Within DFT-r2SCAN, a Zn atom (bonded to 4 O; 3.38 Å from the defect) at an O vacancy holding two H (charge +2; as one H on metal and a hydroxyl; the missing O was bonded to 1 Ga and 3 Zn; nearest metals Ga at 1.7 Å, Zn at 2.3 Å, Zn at 2.8 Å, Zn at 3.0 Å and Zn at 3.4 Å) in amorphous Ga-Zn mixed oxide with a molar Ga-to-Zn ratio of 1:2 (remark: such values missed their lab check; a learned potential made the glass) is found to have a ⁶⁷Zn quadrupole coupling constant (C_Q) of -14.1 MHz and a ηQ of 0.13.
Within DFT-r2SCAN, a Zn atom (bonded to 4 O; 3.31 Å from the defect) at an O vacancy (charge +2; the missing O was bonded to 2 In and 2 Zn; nearest metals Zn at 2.0 Å, In at 2.4 Å, Zn at 2.6 Å, In at 2.9 Å and Zn at 3.3 Å) in amorphous In-Zn mixed oxide with a molar In-to-Zn ratio of 1:5 (remark: such values missed their lab check; a learned potential made the glass) is found to have a ⁶⁷Zn quadrupole coupling constant (C_Q) of 18.3 MHz and a ηQ of 0.77.
A Zn atom (bonded to 4 O; 2.12 Å from the defect) at an O vacancy (charge 0; the missing O was bonded to 5 Zn; nearest metals Zn at 1.7 Å, Zn at 1.8 Å, Zn at 2.0 Å, Zn at 2.1 Å and Zn at 2.5 Å) in amorphous In-Zn mixed oxide with a molar In-to-Zn ratio of 1:2 was studied in DFT-r2SCAN (remark: such values missed their lab check; a learned potential made the glass; it may ionize in a larger cell), where its ⁶⁷Zn quadrupole coupling constant (C_Q) equals 21.3 MHz and its ηQ equals 0.74.
A Zn atom (bonded to 4 O; to 5 O without the defect; 2.28 Å from the defect) at an O vacancy (charge +2; the missing O was bonded to 1 In, 1 Ga and 2 Zn; nearest metals Zn at 2.1 Å, Zn at 2.3 Å, Ga at 2.3 Å, In at 2.6 Å and Ga at 2.9 Å) in In-Ga-Zn oxide (amorphous, 1:1:4 metal atomic ratio) was studied in LAK on r2SCAN geometries (remark: such values missed their lab check; a learned potential made the glass), where its ⁶⁷Zn quadrupole coupling constant (C_Q) equals 15.7 MHz.
A Zn atom (bonded to 4 O; 3.24 Å from the defect) at an O vacancy holding one H (charge -1; as H on metal; the missing O was bonded to 2 Ga and 2 Zn; nearest metals Ga at 1.1 Å, Ga at 1.7 Å, Zn at 2.3 Å, Zn at 2.4 Å and Zn at 3.5 Å) in amorphous Ga-Zn oxide (Ga:Zn = 1:1) was studied in HSE06 on r2SCAN geometries (remark: such values missed their lab check; a learned potential made the glass; metals trap two of the electrons), where its ⁶⁷Zn quadrupole coupling constant (C_Q) equals 37.7 MHz.
Within HSE06 on r2SCAN geometries, a Zn atom (bonded to 4 O; 3.16 Å from the defect) at interstitial H (charge -1; as H on metal; nearest metals In at 1.8 Å, In at 1.9 Å, Zn at 2.9 Å, Zn at 3.0 Å and Zn at 3.2 Å) in amorphous In-Zn mixed oxide with a molar In-to-Zn ratio of 1:1 (remark: such values missed their lab check; a learned potential made the glass; usually not the lowest form at this charge; the sign means little, as η is near 1) is found to have a ⁶⁷Zn quadrupole coupling constant (C_Q) of -25.4 MHz.
Within HSE06 on r2SCAN geometries, a Zn atom (bonded to 4 O; 3.83 Å from the defect) at interstitial H (charge +1; as a hydroxyl; nearest metals Zn at 2.5 Å, Zn at 2.5 Å, Ga at 2.7 Å, Zn at 2.9 Å and Zn at 3.3 Å) in amorphous Ga-Zn mixed oxide with a molar Ga-to-Zn ratio of 1:5 (remark: such values missed their lab check; a learned potential made the glass; the sign means little, as η is near 1) is found to have a ⁶⁷Zn quadrupole coupling constant (C_Q) of -18.5 MHz.
Within LAK on r2SCAN geometries, a Zn atom (bonded to 4 O; 3.49 Å from the defect) at an O vacancy (charge +2; the missing O was bonded to 2 In and 1 Zn; nearest metals Zn at 2.1 Å, In at 2.4 Å, In at 2.8 Å, Zn at 3.1 Å and Zn at 3.1 Å) in amorphous In-Ga-Zn oxide (In:Ga:Zn = 2:1:3) (remark: such values missed their lab check; a learned potential made the glass; includes a lasting rearrangement of the glass) is found to have a ⁶⁷Zn quadrupole coupling constant (C_Q) of 13.5 MHz.
Within DFT-r2SCAN, a Zn atom (bonded to 4 O; to 5 O without the defect; 2.71 Å from the defect) at an O vacancy holding one H (charge +1; as H on metal; the missing O was bonded to 2 Ga and 1 Zn; nearest metals Ga at 1.7 Å, Ga at 2.2 Å, Zn at 2.7 Å, Ga at 2.9 Å and Ga at 3.5 Å) in In-Ga-Zn oxide (amorphous, 1:4:1 metal atomic ratio) (remark: such values missed their lab check; a learned potential made the glass) is found to have a ⁶⁷Zn quadrupole coupling constant (C_Q) of 26.5 MHz and a ηQ of 0.57.
Within DFT-r2SCAN, a Zn atom (bonded to 3 O and 1 H; to 4 O without the defect; 1.81 Å from the defect) at interstitial H (charge -1; as H on metal; nearest metals Zn at 1.7 Å, Zn at 1.8 Å, Zn at 2.8 Å, Zn at 3.0 Å and In at 3.0 Å) in amorphous In-Ga-Zn oxide (In:Ga:Zn = 1:1:2) (remark: such values missed their lab check; a learned potential made the glass; usually not the lowest form at this charge) is found to have a ⁶⁷Zn quadrupole coupling constant (C_Q) of 17.8 MHz and a ηQ of 0.51.
A Zn atom (bonded to 4 O and 1 H; to 4 O without the defect; 2.08 Å from the defect) at interstitial H (charge -1; as H on metal; nearest metals In at 1.8 Å, Zn at 2.1 Å, Ga at 2.7 Å, Zn at 3.1 Å and Ga at 3.5 Å) in In-Ga-Zn oxide (amorphous, 3:2:1 metal atomic ratio) was studied in DFT-r2SCAN (remark: such values missed their lab check; a learned potential made the glass; usually not the lowest form at this charge), where its ⁶⁷Zn quadrupole coupling constant (C_Q) equals 23.5 MHz and its ηQ equals 0.52.
A Zn atom (bonded to 5 O; 3.57 Å from the defect) at an O vacancy holding two H (charge 0; as two H on metals; the missing O was bonded to 4 Zn; nearest metals Zn at 1.9 Å, Zn at 1.9 Å, Zn at 1.9 Å, Zn at 2.2 Å and Ga at 3.5 Å) in In-Ga-Zn oxide (amorphous, 5:1:6 metal atomic ratio) was studied in DFT-r2SCAN (remark: such values missed their lab check; a learned potential made the glass), where its ⁶⁷Zn quadrupole coupling constant (C_Q) equals -24.5 MHz and its ηQ equals 0.89.
Within DFT-r2SCAN, a Zn atom (bonded to 4 O; 2.63 Å from the defect) at two interstitial H from a split H2 (charge 0; as one H on metal and a hydroxyl; the metals nearest to either H are Zn at 1.6 Å, Zn at 2.3 Å, Zn at 2.4 Å, Zn at 2.4 Å and Zn at 2.6 Å) in amorphous In-Zn mixed oxide with a molar In-to-Zn ratio of 1:3 (remark: such values missed their lab check; a learned potential made the glass) is found to have a ⁶⁷Zn quadrupole coupling constant (C_Q) of -14.2 MHz and a ηQ of 0.41.
A Zn atom (bonded to 4 O; 2.54 Å from the defect) at interstitial H (charge +1; as a hydroxyl; nearest metals Ga at 2.4 Å, Zn at 2.5 Å, Ga at 3.2 Å, Ga at 3.3 Å and In at 3.4 Å) in amorphous phase of InGaZnO₄ (270 K/ps quench) was studied in DFT-r2SCAN (remark: such values missed their lab check; a learned potential made the glass), where its ⁶⁷Zn quadrupole coupling constant (C_Q) equals -23.0 MHz and its ηQ equals 0.46.
A Zn atom (bonded to 5 O at 2.01 to 2.35 Å) in amorphous In-Zn mixed oxide with a molar In-to-Zn ratio of 5:1 (defect-free, quenched sample 4) was studied in r2SCAN with semicore states (remark: such values missed their lab check; a learned potential made the glass), where its ⁶⁷Zn quadrupole coupling constant (C_Q) equals 29.6 MHz.
A Zn atom (bonded to 2 O and 1 H; to 3 O without the defect; 1.45 Å from the defect) at an O vacancy holding one H (charge -1; as H on metal; the missing O was bonded to 1 Ga and 3 Zn; nearest metals Zn at 1.5 Å, Ga at 1.7 Å, Zn at 2.0 Å, Zn at 2.3 Å and Ga at 3.4 Å) in amorphous In-Ga-Zn oxide (In:Ga:Zn = 1:3:6) was studied in LAK on r2SCAN geometries (remark: such values missed their lab check; a learned potential made the glass; metals trap two of the electrons, and in HSE06 such forms are almost never as stable as charge +1), where its ⁶⁷Zn quadrupole coupling constant (C_Q) equals -11.0 MHz.